[ωB97M-V without VV10//ωB97X-D3(BJ)] gaseous NbF3Cl2, name: dichlorotrifluoroniobium: permanent dipole moment = 0.63 D
[transition-state theory on rev-vdW-DF2//r²SCAN+rVV10] bare W(110), reaction Mo(C6H6)2 → C12H11Mo* + H* (by C-H scission) at a full inhibitor layer of butanethiol (bound by BuSH → C4H9* + S* + ½ H2; 2.7 per nm²), 1.48 nm² cell, gas at 10 Pa (remark: not checked against measurements; a structure isn't fully relaxed; from a constrained structure, not a true saddle; the inhibitors move aside, over an unknown barrier; the top may be a constrained point on the way into the layer; the true top may be higher; with estimated vibrations): log10 of the reactive uptake coefficient at 250 °C = -15.5
[r²SCAN+rVV10] aniline adsorbed on Si(111), with one Cl on each top Si atom, coverage 0.87 per nm², intact: surface deformation energy = 0.00 eV, adsorbate deformation energy = 0.00 eV, E_int between the deformed adsorbate and surface = -0.40 eV, Ec^nl contribution to E_ads = -0.27 eV
[r²SCAN on HSE06 geometries] 2H-AlN, V_N-C_N associate, charge -1, spin 1/2, about Cs symmetry, nucleus: N with 4 Al at 1.87 to 1.90 Å, 1.9 Å from the atom with the most spin, mean of 2 alike: ¹⁴N NQCC = -0.13 MHz, Voronoi atomic spin population ρ = 0.035 electrons
[HSE06] rutile SnO2 (P42/mnm), interstitial O, charge +1, spin 1/2, about C1 symmetry, nucleus: Sn with 7 O at 1.94 to 2.34 Å, 2.28 Å from the atom with the most spin (remark: the isotropic part lacks core polarization): smallest-magnitude principal value of the ¹¹⁹Sn hyperfine tensor = -7.07 MHz, A(¹¹⁹Sn) principal value (middle in magnitude) = -8.13 MHz, principal ¹¹⁹Sn hyperfine coupling constant of largest magnitude = -8.39 MHz
[rev-vdW-DF2] reaction Mo(PhEt)2* → Mo(cyclo[C(CHCH3)CHCHCHCHCH])(PhEt)* + H* on Mo(110) precovered with 4.6 CN per nm², 1.75 nm² cell, PhEt: ethylbenzene (remark: this method puts whole depositions too far uphill): surface reaction energy ΔE, each adsorbate in its own cell = -0.52 eV
[r2SCAN] additional N atom in a-WSi2, in one cell, at the highest saddle of the easiest endless path, with nearby atoms Si 1.75, Si 1.77, W 1.98 Å away (remark: a learned potential made the glass): N net atomic charge (Bader partitioning) = -1.96 e, approx. partial volume V_N = 6.7 Å3, largest displacement of any host atom (here Si) = 0.61 Å
[RPBE//rev-vdW-DF2] the reaction Al(CH3)2(Cp)* → Al(CH3)2* + (Cp)* on Al-terminated γ-TiAl(110) (remark: this method puts whole depositions too far uphill): surface reaction energy ΔE, each adsorbate in its own cell = -0.27 eV
[HSE06] zinc-blende GaP (F-43m), Cr on Ga's site (remark: a charge may not be stable; this method missed its lab check): q_min (lowest stable charge state) = -2 e
[PBE0-D3(BJ)//ωB97X-D3(BJ)] dissociative attachment of a free electron to TaFCl2 (gas phase, products TaCl2⁻ and F) (remark: not checked against measurements; a ground state's spin is unsure): thermochemical threshold Eth(0 K) = 4.90 eV
[rev-vdW-DF2//r²SCAN+rVV10] Rh(100) + 10.5 O/nm² (adsorbed on the bare surface), removal of one surface atom as Rh(g), 1.15 nm² slab cell (remark: not checked against measurements; a rebuilt layer, which a real surface needn't reach; an upper bound; r2SCAN+rVV10's magnetism here may be an artefact): removal energy at the easiest site found, with any ligands taken from the surface = 7.47 eV
[r2SCAN] alpha-Al2O3 (R-3c), Ca_Al center, total magnetic moment 2 μB for q = +1 and 1 μB for q = 0 (remark: this method missed its lab check): charge-state transition level (1+/0) referenced to the VBM = 0.08 eV, charge-state transition level (1+/0) under the CBM = 7.07 eV
[rev-vdW-DF2//r²SCAN+rVV10] Cu2O(100) with 5.6×10¹⁴ cm⁻² bridging OH (copper native oxide model), reaction Ru(tmm)(CO)3 → Ru(tmm)(CO)2* + CO (Ru(tmm)(CO)3 = tricarbonyl(trimethylenemethane)ruthenium) at a full inhibitor layer of 3-hexyne (bound by hexyne + H* → C6H11*; 2.8 per nm²), in-plane cell area 1.43 nm² (remark: not checked against measurements; a higher saddle may lie on the way; an unconfirmed saddle): ETS relative to the separated reactants = 2.42 eV, activation barrier from the adsorbed state = 2.83 eV, increase in TS energy caused by the inhibitor, relative to the uninhibited surface, each at its best site = 1.50 eV
[PBEsol on HSE06 geometries] sinoite (N2OSi2), Al_Si center, charge 0, spin 1/2, about C1 symmetry, nucleus: N with 3 Si at 1.71 to 1.73 Å, 2.77 Å from the atom with the most spin: isotropic part of the nitrogen-14 hyperfine tensor = 0.46 MHz, ¹⁴N anisotropic hyperfine constant b (A∥ = a + 2b) = 2.50 MHz, ¹⁴N NQCC = -1.72 MHz, Voronoi atomic spin population ρ = 0.048 electrons
[B2GP-PLYP-D3(BJ)//ωB97X-D3(BJ)] gas-phase dissociation HfCl2(NEtMe) → HfCl(NEtMe) + Cl (remark: not checked against measurements; the spin-orbit correction may lower a closed shell slightly too much): 0 K bond dissociation energy = 5.18 eV
[r²SCAN on PBEsol geometries] Ru (P6_3/mmc), indium solute on a ruthenium site at an edge ⟨a⟩ dislocation on the basal plane, 1/3⟨11-20⟩(0001) slip system, line direction ξ = ⟨1-100⟩, 1 defect per 9.3 Å of line length (remark: this method missed its lab check in other metals): defect–dislocation binding energy, positive for attraction = 2.09 eV